scheelite-type CaMoO4 [I41/a], -2% biaxial strain in the (001) plane | SevenNet-0 (machine-learned potential) | energy relative to the unstrained structure: 4.843 meV per atom | direction-averaged in-plane stress σ_ip (positive for tension): -2.969 GPa
InAl2As3 [Cm, monoclinic], ordered variant in Imm2 | GGA-PBEsol | cell volume per atom: 24.5 Å³/atom